Simulation summary

MgNbRu₂ [P4/mmm] by r²SCAN -> Nb 4d electron count per atom (filled states) 4.0, occupied Nb 4d band centre relative to E_F -2.97 eV, Ru 4d electron count per atom (filled states) 7.6, occupied Ru 4d band centre relative to E_F -2.13 eV